Calculated properties

Crystal & Symmetry & System & Method & Remark & Result \\
\hline
Ge dangling bond back-bonded to three Ge atoms near the GeO2/Ge(111) interface & - & 0.9 Å into the Ge from interface 2, total charge 0, reaction: Ge• + H2 → Ge-H + H & HISS + transition-state theory with a kT/h prefactor & one path at one site in one model; the released atom ends up bonded, not free; not checked against measurements & lg(k_f/s⁻¹), ZPE-corrected, at 125 °C -2.8; lg(k_f/s⁻¹), ZPE-corrected, at 400 °C 3.8; log10(k_reverse [s⁻¹]) at 125 °C, incl. ZPE 5.6; log10(k_reverse [s⁻¹]) at 400 °C, incl. ZPE 8.8 \\
fluorine-passivated Si(100)-2×1 surface with one fluorine atom on each dimer atom & - & etch step (*Si)2(*SiF)SiF → the surface without it + SiF2(g) (SiF2 leaving, with its neighbour's F; doped with P; P in place of a subsurface Si, two bonds from the site), 1.18 nm² supercell & r2SCAN+rVV10 & for the first to leave a perfect terrace; for very heavy doping, and the dopant's effect is uncertain by about 0.1 eV & shift in the out-of-plane dipole per cell relative to the pre-step surface (positive toward vacuum, after reaction and loss of any volatile product) 0.09 e Å \\
amorphous Ga-Zn oxide (Ga:Zn = 1:2) & - & Zn atom (with a share of the trapped electrons; neighbours O at 1.91, 2.05 and 2.31 Å; nearest metal Zn at 2.34 Å; 4.9 Å from the defect) at interstitial H (charge -1; as a hydroxyl; nearest metals Zn at 2.4 Å, Zn at 2.4 Å, Zn at 2.4 Å, Zn at 2.7 Å and Ga at 2.9 Å) & HSE06 on r2SCAN geometries & such values missed their lab check; a learned potential made the glass; it may ionize in a larger cell; metals trap two of the electrons, and in HSE06 such forms are almost never as stable as charge +1; includes a lasting rearrangement of the glass; the sign means little, as η is near 1 & ⁶⁷Zn quadrupolar coupling constant C_Q -30.7 MHz; EFG tensor asymmetry 0.93 \\
h-BN & - & H–Si defect pair (H_i–Si_B), at the measured lattice, charge 0, atom: Si with 1 H at 1.44 Å and 3 N at 1.68 Å, part of the defect & r2SCAN ΔSCF & such values missed their lab check; the frozen core may make Si's shifts 10 to 20% too large & Si 2p XPS chemical shift vs. Si on the B site (q = +1) -2.19 eV; Si 2p BE shift due to initial-state effects, relative to the Si-on-B defect at q = +1 -2.29 eV; final-state screening term in ΔE_B(Si 2p) relative to Si_B(q = +1) 0.10 eV \\
α-Al2O3 & R-3c, #167 & Hf–Hf defect pair (HfAl–HfAl), charge -1, spin 1/2, about Ci symmetry, nucleus: Al with 6 O at 1.74 to 2.05 Å, 3.34 Å from the atom with the most spin, mean of 2 alike & DD-PBE0 on HSE06 geometries & the isotropic part lacks core polarization & a_iso(²⁷Al) 20.2 MHz; ²⁷Al anisotropic hyperfine constant b (A∥ = a + 2b) 1.15 MHz \\
(110) face of GaP, otherwise bare & - & reaction Cl* + H* → HCl(g) (recombinative desorption) at two top atoms that face each other across a trough (Ga-Cl and P-H), 1.25 nm² surface cell & transition-state theory on rev-vdW-DF2//r2SCAN+rVV10 & r2SCAN+rVV10 missed its lab check on barriers; the products lie above the transition state; the saddle may be that of another motion & common logarithm of the barrier-crossing rate coefficient in s⁻¹ at 400 °C 6.6; common logarithm of the barrier-crossing rate coefficient in s⁻¹ at 550 °C 7.9; common logarithm of the barrier-crossing rate coefficient in s⁻¹ at 700 °C 8.8 \\
aqueous-phase equilibrium with reactants [Ag(C2H8N2)(H2O)2]⁺ + C2H8N2 and products [Ag(C2H8N2)2]⁺ + 2 H2O & - & ligand, in any protonation state: ethylenediamine & DLPNO-CCSD(T)/CBS//B3LYP-D4 plus ωB97M-V/SMD solvation with no outer waters & the same calculation in ωB97M-V/SMD missed its lab check; the method's mean absolute error on like measurements is 9.5 log units & log K for binding at 25 °C 7.7 \\
amorphous WO3 & - & reaction W-O + H2O → W-OH + H-O of one molecule with one W-O bond, at one 1.83 Å bond picked as typical, with the attacked W bonded to 6 O, and the leaving O to 2 W at an angle of 112° to the bond & r2SCAN+rVV10 & barely checked against measurements; a learned potential made the glass; other bonds change too; its cells are open ones, with large voids; probably about 0.2 eV too low, to judge by coupled cluster on molecules; the search is unsure in glasses with a metal; includes the molecule's move from another atom, where it may react more easily; the attacked bond doesn't fully break & barrier height from the molecule's lowest-energy configuration adjacent to the bond 1.68 eV \\
amorphous oxide of In and Zn in the atomic ratio 2:1 & - & O atom (bonded to 3 In and 1 Zn; 3.43 Å from the defect) at an O vacancy holding one H (charge +1; as H on metal; the missing O was bonded to 2 In and 2 Zn; nearest metals Zn at 1.8 Å, Zn at 2.0 Å, In at 2.1 Å, In at 3.0 Å and In at 3.7 Å) & LAK on r2SCAN geometries & such values missed their lab check; a learned potential made the glass; includes a lasting rearrangement of the glass & ¹⁷O quadrupolar coupling constant C_Q 1.07 MHz \\
cassiterite (SnO2) & - & Y replacing Sn (YSn), charge 0, spin 1/2, about Cs symmetry, nucleus: O with 3 Sn at 2.06 to 2.10 Å, 2.84 Å from the atom with the most spin, mean of 2 alike & HSE06 & - & p contribution to the site's PAW-sphere spin magnetisation 0.022 electrons \\
regular O site near the amorphous SiO2/β-Ga2O3(-201) interface & - & 0.4 Å into the amorphous SiO2 from interface 1, total charge +1, reaction: O-H → H on another O, sought towards the channel's middle & r2SCAN & one path at one site in one model; the reactants have a lower arrangement; only H's modes are counted, with one too many at the saddle; not checked against measurements & forward-barrier shift from zero-point motion with hydrogen -0.099 eV; zero-point energy correction to the forward activation energy, with deuterium -0.070 eV; zero-point vibrational energy correction to the reverse activation barrier, ordinary hydrogen (¹H) -0.120 eV; ZPE correction to the reverse activation energy (D) -0.085 eV; zero-point energy contribution to ΔE of reaction, with hydrogen 0.021 eV; zero-point vibrational energy (ZPVE) correction to the energy of reaction, deuterium case 0.015 eV \\
O interstitial near the HfO2–Ge(001) interface & - & 7.2 Å into the Ge from interface 2, the lower (001) face of Ge against HfO2, bonded to 2 Ge at charge 0, Fermi level at the VBM of Ge, against O2 molecules & r2SCAN & one site in one model; not checked against measurements & defect formation energy E_f for q = 0 -1.40 eV \\
TiB2 (titanium boride) & P6/mmm, #191 & diffusion of interstitial Os & RPBE on r2SCAN geometries & not checked against measurements & E_m in the (001) plane 1.20 eV; migration energy for three-dimensional diffusion 2.22 eV; E_int − E_min, with E_int for the true interstitial and E_min for the lowest-energy form, on a host site 0.78 eV; interstitial migration energy E_m along a path that never takes a substitutional site 0.42 eV \\
tungsten replacing ruthenium at a Σ5 (210)[001] symmetrical tilt boundary in CsCl-structured RuAl & - & solute concentration per unit boundary area: 0.84 nm⁻² & RPBE & not checked against measurements & segregation energy from the same sort of site in bulk RuAl (negative if bound) at the most stable site -1.75 eV \\
cubic diamond (C) & - & O–vacancy pair (VC–OC), charge +1, spin 1/2, about Cs symmetry, nucleus: C with 4 C at 1.53 to 1.55 Å, 2.42 Å from the atom with the most spin, mean of 2 alike, the higher in isotropic coupling's size of 2 such & HSE06 & may be spin-contaminated & ¹³C hyperfine tensor eigenvalue with the smallest absolute value 25.7 MHz; A(¹³C) principal value (second largest in magnitude) 26.0 MHz; ¹³C hyperfine tensor eigenvalue with the largest absolute value 40.1 MHz; core-polarization contribution to the ¹³C isotropic hyperfine coupling constant -4.59 MHz \\
a-AlN & - & reaction Al-N + CH3OH → Al-OCH3 + H-N of one molecule with one Al-N bond, for one 1.86 Å bond chosen for a low-energy transition state, attacked Al bonded to 4 N, leaving N bonded to 4 Al at 86°, 107° and 162° to that bond & rev-vdW-DF2 on r2SCAN+rVV10 geometries & the same calculation in r2SCAN+rVV10 missed its lab check on reaction energies; a learned potential made the glass; other bonds change too; the search is unsure in glasses with a metal; the molecule falls apart with no barrier; the attacked bond doesn't fully break & E(product) − E(empty glass) − E(free molecule) 1.88 eV \\
ReF6 + AlH3 → ReHF5 + AlH2F TS (ligand exchange, gas phase) & - & multiplicity 2, step 1 of 2 & ωB97X-D3(BJ) & - & length of the Re–F bond that is cleaved in the reaction 1.94 Å; Mayer bond order of the Re–F bond broken in the reaction 0.67; length of the Al–H bond that is cleaved in the reaction 1.62 Å; Mayer bond order of the Al–H bond broken in the reaction 0.78; rhenium–hydrogen distance for the bond that the reaction forms 2.63 Å; bond order (Mayer) of the Re–H bond formed on going from reactants to products 0.17 \\
GaN (gallium nitride) & - & vacancy–Mg defect pair (VGa–MgGa), M_tot = 3 μ_B at q = -1, M_tot = 2 μ_B at q = -2 & HISS & the spin is unsure; the pair isn't bound at some charges; such barriers missed their lab check, and real ones can be far lower & E_b (Marcus), electron capture, q = -1 0.56 eV; hole capture barrier from Marcus theory (initial charge state -2) 0.70 eV \\
substitutionally Nb-doped MgZnO2 (Pmc21, 12.5% of Zn sites, 2.6×10²¹ cm⁻³) & - & ordered alloy, charge-neutral dopants repeated periodically, cell at the pristine-host r2SCAN lattice, dopant site symmetry m (Cs), spin-orbit omitted & HSE06 on r2SCAN geometries & not checked against measurements; the host is distorted throughout the cell; another form is close in energy, and other methods may prefer it & doping-induced shift of the lowest level of the split valence band edge (majority spin) -0.504 eV; spectral weight of the lowest majority-spin VBM-derived level 17 %; energy of the second-lowest majority-spin VBM-derived level relative to the undoped VBM -0.110 eV; spectral weight of the 2nd-lowest sublevel of the split VB edge for majority spin 48 % \\
m-HfO2 & - & Nb–In defect pair (NbHf–InHf), M_tot = 1 μ_B at q = -1, M_tot = 2 μ_B at q = -2, metastable state at q = -1 & HISS & the pair isn't bound at some charges; such values missed their lab check & structural relaxation energy of the q = -1 state from the atomic positions of the q = -2 state 1.01 eV; Huang–Rhys factor for lattice relaxation after the charge-state change -2 → -1, evaluated in charge state -1 17; ħω_eff, charge state q = -1, along the -1/-2 configuration coordinate 55 meV; structural relaxation energy of the q = -2 state from the atomic positions of the q = -1 state 0.99 eV; Huang–Rhys factor for lattice relaxation after the charge-state change -1 → -2, evaluated in charge state -2 17; ħω_eff, charge state q = -2, along the -1/-2 configuration coordinate 52 meV \\
amorphous InGaZnO4 generated with a cooling rate of 3 K/ps & - & O atom (bonded to 2 In, 1 Ga and 1 Zn at 1.92 to 2.18 Å), quenched structure 6, no defects & HSE06 on r2SCAN geometries & such values missed their lab check; a learned potential made the glass & ¹⁷O quadrupolar coupling constant C_Q 1.92 MHz \\
GeTe & R3m & polar rhombohedral structure, in compression along [10-10], other stresses relaxed & r2SCAN & past the first instability in r2SCAN & lateral strain in the [-12-10] direction at 24% axial compression 17.6 % \\
antipolar Pbca HfO2 co-doped with 3.12% La and 3.12% Y on the cation sublattice and charge-compensated by 1.56% vacancies on the O sublattice & - & zero pressure, one Hf30LaYO63 SQS & r2SCAN & not checked against measurements & min(a_pc, b_pc, c_pc) 5.024 Å; middle pseudocubic lattice parameter 5.097 Å; max(a_pc, b_pc, c_pc) 5.252 Å \\
amorphous oxide of Ga and Zn in the atomic ratio 2:1 & - & O atom (bonded to 2 Ga and 2 Zn at 1.86 to 2.07 Å), quenched structure 3, no defects & HSE06 on r2SCAN geometries & such values missed their lab check; a learned potential made the glass & ¹⁷O quadrupolar coupling constant C_Q -2.64 MHz \\